{"formula": "MoSi2-type Ti2Pd", "case": "Sb at the Pd position, 1 in every 9 substituted", "xc": "OFR2", "density of states within about 0.4 eV of the Fermi level [states/eV per atom]": 0.834}
{"formula": "Au(100) surface", "sg": "C2/m", "case": "8.9 Å slab", "xc": "HSE06", "remark": "doubtful: it includes the strain energy of another functional's geometry", "surface energy [J/m²]": 0.9, "measured": "Au (fcc, Fm-3m): mean surface energy = 1.4 J/m²"}
{"formula": "In3Ga5P2As6", "sg": "P1", "case": "neutral interstitial Cu, cell size N_atoms = 32", "xc": "r2SCAN", "largest shift of a host atom [Å]": 0.079}
{"formula": "BaPd2Al", "sg": "R-3m", "case": "neutral Ba vacancy, 52-atom cell, from the pure elements", "xc": "MS0", "remark": "doubtful: it includes the strain energy of another functional's geometry", "formation energy [eV]": 2.9}
{"formula": "intermetallic LaHfCo10", "sg": "Pmmm", "xc": "SOGGA", "density of states within about 0.4 eV of the Fermi level [states/eV per atom]": 1.409, "spin polarisation near the Fermi level [%]": -68.26, "largest spin moment on one atom [μB]": 1.489}
{"formula": "Sr4MgIn3", "sg": "R-3m", "xc": "vdW-DF-C09", "density of states within about 0.4 eV of the Fermi level [states/eV per atom]": 0.622}
{"formula": "intermetallic Ag3Al", "sg": "C2/c", "xc": "r2SCAN", "lattice constant a [Å]": 10.03, "lattice constant b [Å]": 5.656, "lattice constant c [Å]": 5.094}
{"formula": "SiGe3N4O2", "sg": "P1", "case": "neutral vacant O site (next to 2 Ge), cell size N_atoms = 30", "xc": "GW (G0W0 from r²SCAN)", "computed widest gap near the Fermi level [eV]": 5.042, "computed gap between filled and empty levels [eV]": 5.042}
{"formula": "intermetallic Ir2CuZn5", "sg": "I4/mmm", "case": "neutral vacant Zn site (next to 4 Ir and 8 Zn), 32-atom supercell, elemental reference states", "xc": "MACE-MPA-0 (machine-learned potential)", "formation energy [eV]": 0.7}
{"formula": "La2CuZnSi2 (lanthanum copper zinc silicide)", "sg": "P-6m2", "case": "neutral antisite Si on the Cu sublattice, cell size N_atoms = 24", "xc": "TM", "density of states within about 0.4 eV of the Fermi level [states/eV per atom]": 0.567}
{"formula": "intermetallic LaHf2Pd9", "sg": "P4/mmm", "case": "neutral vacant Pd site (site 3 of 4), 24-atom supercell, elemental reference states", "xc": "r2SCAN", "formation energy [eV]": 2.4}
{"formula": "zinc-blende HgSe", "sg": "F-43m", "case": "Tl substituting for Hg, 1 in 16", "xc": "PBEsol", "computed gap between filled and empty levels [eV]": 0.000}
{"formula": "Sr2Ir2GaSi", "sg": "P4mm", "xc": "vdW-DF-cx", "volume [Å³ per atom]": 22}
{"formula": "intermetallic NbNi2Al", "sg": "P4/mmm", "case": "Au at the Ni position, dopant: Au, 5%", "xc": "PBEsol", "density of states within about 0.4 eV of the Fermi level [states/eV per atom]": 0.694}
{"formula": "Y3Sc4N7 (yttrium scandium nitride)", "sg": "R-3m", "case": "neutral Y self-interstitial, 42-atom supercell, elemental reference states", "xc": "PBEsol", "remark": "doubtful: it relaxed to a cell whose proportions differ from the given one's by over 8%", "formation energy [eV]": 5.5}
{"formula": "CuTi2O5 (copper titanium oxide)", "sg": "C2/c", "case": "neutral vacant O site (2-fold site), cell size N_atoms = 32", "xc": "HISS", "computed widest gap near the Fermi level [eV]": 1.751, "computed gap between filled and empty levels [eV]": 1.751, "net spin moment of the cell [μB]": 0.000, "largest spin moment on one atom [μB]": 0.801}
{"formula": "Ba3SiO5", "sg": "P-43m", "case": "neutral vacant O site (10-fold site), cell size N_atoms = 36", "xc": "r2SCAN", "mean outward shift of the defect site's first shell of neighbours [Å]": 0.025, "largest shift of a host atom [Å]": 0.062}
{"formula": "MoVS3Se", "sg": "Pmm2", "case": "Bi at the S position (site 2 of 3), 1 in every 12 substituted", "xc": "optB86b-vdW", "remark": "doubtful: it includes the strain energy of another functional's geometry", "substitution energy [eV]": 2.0}
{"formula": "intermetallic Mg5Ni", "sg": "P-62m", "case": "Sn at the Mg position (next to 10 Mg and 2 Ni), 1 in every 30 substituted", "xc": "PBEsol", "density of states within about 0.4 eV of the Fermi level [states/eV per atom]": 0.405}
{"formula": "IrPtPd2Ge4", "sg": "Pm", "xc": "LDA", "remark": "doubtful: it includes the strain energy of another functional's geometry", "formation energy [eV per atom]": -0.5}
{"formula": "Be2ZnCdSTe3", "sg": "C2", "xc": "MACE-MPA-0 (machine-learned potential)", "formation energy [eV per atom]": -0.5}
{"formula": "intermetallic Nb3Mn2Co7", "sg": "C2/m", "case": "Pt at the Co position (6-fold site), 1 in every 21 substituted", "xc": "r2SCAN", "density of states within about 0.4 eV of the Fermi level [states/eV per atom]": 0.997, "spin polarisation near the Fermi level [%]": -19.21, "net spin moment of the cell [μB]": 43.98, "largest spin moment on one atom [μB]": 3.128}
{"formula": "PbFCl-type BaFI", "case": "O at the F position, 1 in every 8 substituted", "xc": "r2SCAN", "lattice constant a [Å]": 4.705, "lattice constant c [Å]": 7.940, "mean distance from the doped site to its 4 nearest neighbours [Å]": 2.707, "change in volume per atom [%]": 0.224}
{"formula": "LiLaAg2P2 (lithium lanthanum silver phosphide)", "case": "film with its surfaces parallel to the (10-10) planes, slab thickness of about 15 Å, surface indexed in the ordered cell", "xc": "AM05", "ionization energy [eV]": 4.4}
{"formula": "Ti2GaN", "sg": "P63/mmc", "case": "Ag substituting for Ti, 1 in 16", "xc": "BEEF-vdW", "remark": "doubtful: it includes the strain energy of another functional's geometry", "substitution energy [eV]": 3.4}
{"formula": "MgV2O4 (magnesium vanadium oxide)", "sg": "R3m", "case": "neutral vacant Mg site (6-fold site), 28-atom supercell, elemental reference states", "xc": "r2SCAN", "remark": "doubtful: it includes the strain energy of another functional's geometry", "formation energy [eV]": 3.7}
{"formula": "Zn2HfO4 (zinc hafnium oxide)", "sg": "C2/m", "case": "Ga at the Zn position, 1 in every 10 substituted", "xc": "HSE06", "remark": "doubtful: it includes the strain energy of another functional's geometry", "substitution energy [eV]": 1.4}
{"formula": "Sc3InAl4N8", "sg": "Pm", "xc": "LDA", "remark": "doubtful: it includes the strain energy of another functional's geometry", "formation energy [eV per atom]": -1.6}
{"formula": "Zr3TiS8", "sg": "R-3m", "case": "sheet, 2 layers", "xc": "r²SCAN+D3(BJ)", "electron affinity [eV]": 5.7}
{"formula": "TaCrAlC (tantalum chromium aluminum carbide)", "sg": "P-6m2", "case": "(11-20)-oriented surface, 6.0 Å slab", "xc": "r2SCAN", "mean distance to the nearest neighbour [Å]": 2.187, "distance between the film's outermost nuclei [Å]": 4.530, "shortest distance between two atoms [Å]": 1.953}
{"formula": "Mg2CdZnSe4 (magnesium cadmium zinc selenide)", "sg": "I-42m", "case": "(100)-oriented surface, 14.8 Å slab", "xc": "HSE06", "mean distance to the nearest neighbour [Å]": 2.462, "distance between the film's outermost nuclei [Å]": 15.47, "shortest distance between two atoms [Å]": 2.296}
{"formula": "Heusler Co2MnGa", "sg": "Fm-3m", "case": "neutral vacant Co site, cell size N_atoms = 32", "xc": "PBEsol", "remark": "doubtful", "net spin moment of the cell [μB]": 30.71}